First-principles data

Within DFT (PBE), the (10-10) surface of InScS3 [P63/mmc] (14.4 Å film) is found to have an electron affinity of 4.7 eV. Within PET-OMAD-S+D3(BJ) (machine-learned potential), ScInAl4N6 [Cm, no. 8] is found to have a compression modulus of 179 GPa. The (110) surface of TiSiGe [F222] (6.3 Å film) was studied in optB88-vdW, where its workfunction equals 4.7 eV. Within DFT (LDA), the (100) surface of C54 TiGe2 [Fddd] (3.7 Å film) is found to have a surface energy σ of 1.8 J/m^2.